Calculated properties

| compound | symmetry | functional | theoretical onset–gap separation (E_onset − E_gap) [eV] | direct optical absorption onset E_onset at 10 μm⁻¹ [eV] | direct optical absorption coefficient α at λ = 589 nm [per μm] | ideal solar conversion efficiency of a 0.5 micron thick PV cell without phonon-assisted absorption [%] |
|---|---|---|---|---|---|---|
| C12H17ClN3O6 | Fdd2 | r²SCAN+rVV10 shifted to the HSE06 gap | 0.02 | 2.18 | 0.00 | 8.2 |
| Y3CrSe6 | Pnnm | r²SCAN shifted to the HSE06 gap | 0.56 | 2.19 | 8.7 | 17.4 |